DFT results

compound; space group; case; theory; remark; highest optical phonon frequency at Γ [1/cm]
AsCuMn; P4/nmm; -; PBEsol; "not the ground state; without LO-TO splitting"; 254
ordered NbTiGe0.5Si0.5; P4mm; -; BEEF-vdW; without LO-TO splitting; 396
CdGa2HfO6; P-3m1; -; SevenNet-l3i5+D3(BJ) (machine-learned potential); without LO-TO splitting; 740
Ge5Si3; Pm; +2.4% biaxial strain in the (001) plane; MACE-MPA-0 (machine-learned potential); without LO-TO splitting; 319